Sc4Co7Ge6 in Im-3m
functional: r2SCAN+rVV10
remark: only rough, in a semimetal
intermediate-to-maximum principal plasma frequency ratio: 0.72

V3O7(OH) in P2_1/m
functional: r2SCAN+rVV10
density: 3.56 g/cm³
formation energy with respect to competing phases: 27 meV/atom
atomisation energy per atom: 5.63 eV atom⁻¹

PdCrO2 in R-3m
functional: r2SCAN meta-GGA
bulk modulus B_0: 190 GPa

Ti2Ta2C3 in R-3m
functional: r2SCAN meta-GGA
volume: 12 Å³ per atom

ilmenite cadmium metastannate
functional: DD-RSH-CAM with spin-orbit coupling
computed smallest vertical gap relative to the band gap E_g, both from DD-RSH-CAM: 0.04 eV

Sc2GaAs in Cmcm
functional: r2SCAN meta-GGA
line resistivity at 8 nm linewidth and 300 K (square cross-section, r2SCAN with any spin-orbit coupling correction): 42.4 μΩ-cm
electron transport relaxation time τ_tr at 300 K (Drude model, r2SCAN, incl. any SOC correction): 17.3 fs
ρ_ph(77 K) from Ziman's formula (r2SCAN, with any SOC correction): 4.49 μΩ-cm
ω_p (r2SCAN + SOC correction, if any): 2.85 eV
d ln ρ_e-ph/dT at T = 300 K (r2SCAN, SOC-corrected where applicable): 0.373 % per K
resistivity anisotropy ρ_max/ρ_min: 4.49

Sc3MgAu4 in Im-3m, spin-orbit: if heavy
functional: the Boltzmann equation for a metal (on r2SCAN's electron-phonon coupling, with PBEsol's spin-orbit correction)
r2SCAN electron-phonon resistivity at 300 K, SOC-corrected where applicable: 51.72 μΩ-cm
lowest principal value of ρ_e-ph at 300 K from r2SCAN with any correction for spin-orbit interaction: 51.72 μΩ-cm
ρ_max/ρ_min over directions (r2SCAN, SOC-corrected where applicable): 1.00
electron λ_mfp (300 K, r2SCAN, any SOC correction applied): 2.1 nm
Drude scattering time τ at 300 K: 3.0 fs
line resistivity at 8 nm linewidth and 300 K (square cross-section, r2SCAN with any spin-orbit coupling correction): 58.4 μΩ-cm

LiAg6F12(10-11) surface in R-3
functional: r2SCAN meta-GGA
surface energy per unit area: 0.4 J/m2

La3AlO6 in R-3
functional: G₀W₀@r2SCAN (with r2SCAN's spin-orbit coupling added)
computed min. direct gap (G0W0, incl. SOC): 6.12 eV
computed G₀W₀+SOC gap difference E_g(direct) − E_g(fundamental): 0.00 eV

Sr2Rh2Cu15(0001) surface in R-3m
functional: r2SCAN meta-GGA
surface energy per unit area: 1.4 J/m2

Sn3Se4 in R-3m
functional: r2SCAN+rVV10
volume: 26 Å³ per atom

Cu3W2O9 in Pnma
functional: r2SCAN+U
site magnetic moment (max.): 0.74 μ_B
spontaneous magnetization: 0.00 T
energy by which FM order is favored over the best competing order: -11 meV per magnetic atom

Ag3ZrTe4 in P-43m
functional: r2SCAN meta-GGA
volume: 33 Å³ per atom

Pd4InGe(111) surface in Pnma
functional: r2SCAN meta-GGA
vacuum work function: 4.5 eV

LiCa2FeN2 in P4_2/mnm, temperature: 300, mass of: Li, mass: 100.0
functional: Boltzmann equation in the hybrid HSE06, with Li's mass set to 100
remark: without scattering by spins
b-axis lattice thermal conductivity κ_lat at 300 K with mass substitution on one element (HSE06, phonon BTE): 5.84 W/mK
c-axis lattice thermal conductivity κ_l at T = 300 K from Boltzmann transport with the HSE06 hybrid functional and a modified mass for one element: 5.08 W/mK

CaCuAs2 in Pnma
functional: linear response in r2SCAN
electron-phonon interaction constant λ: 0.55